Calculated properties

Formula, Symmetry, System, Method, Result
Sn2Cd3Se2Te3, R3m, at the lattice parameters of Sn2Ge3Se2Te3, r2SCAN, mean distance to the closest neighbouring atom 2.983 Å; first-shell ⟨d⟩ at the Cd site 2.990 Å
AgInTe2O8, C2/m, "+3% biaxial strain in (001), no Poisson relaxation", HSE06, mean distance to the closest neighbouring atom 1.872 Å; shortest Te nearest-neighbour distance 1.791 Å; distance from Te to its farthest first-shell neighbor 1.827 Å
BaCaAu2P2, P-3m1, at the lattice parameters of BaCaAg2P2, r2SCAN, mean distance to the closest neighbouring atom 2.786 Å; avg. NN distance at the Au site (3 neighbors) 2.550 Å
SrBePH, P3m1, at the lattice parameters of CaBePH, r2SCAN, mean distance to the closest neighbouring atom 1.832 Å; avg. NN distance at the Sr site (3 neighbors) 2.241 Å
Al4NP2Sb, P3m1, on the lattice of Ga4NP2Sb, r2SCAN, mean distance to the closest neighbouring atom 2.238 Å; first-shell ⟨d⟩ at the Al site 2.330 Å
Lu2MnCo2, Immm, on the lattice of Y2MnCo2, PBEsol, mean distance to the closest neighbouring atom 2.578 Å; avg. NN distance at the Lu site (15 neighbors) 3.103 Å
Sr2NiAl2Ga, P-6m2, at the lattice parameters of Sr2PdAl2Ga, r2SCAN, mean distance to the closest neighbouring atom 2.807 Å; avg. NN distance at the Ni site (3 neighbors) 2.502 Å
CaO4Br2, Ccce, at the lattice parameters of SrO4Br2, HSE06+D3, mean distance to the closest neighbouring atom 1.838 Å; avg. NN distance at the Ca site (8 neighbors) 2.561 Å
PbO, I4/m, strained +2.4% in shear between [100] and [001], r²SCAN+rVV10, mean distance to the closest neighbouring atom 2.222 Å; shortest O nearest-neighbour distance 2.221 Å; distance from O to its farthest first-shell neighbor 2.233 Å
Sn4SSe2Te, Cmmm, at the lattice parameters of Pb4SSe2Te, PBEsol, mean distance to the closest neighbouring atom 3.014 Å; avg. NN distance at the Sn site (6 neighbors) 3.069 Å
Pb4PBiO, I4mm, on the lattice of Ba4PBiO, r2SCAN, mean distance to the closest neighbouring atom 2.599 Å; first-shell ⟨d⟩ at the Pb site 2.563 Å
BaSr2CaSe4, P2/m, "-3% uniaxial deformation along [100], cell otherwise fixed", HSE06, mean distance to the closest neighbouring atom 3.055 Å; shortest Sr nearest-neighbour distance 3.026 Å; distance from Sr to its farthest first-shell neighbor 3.182 Å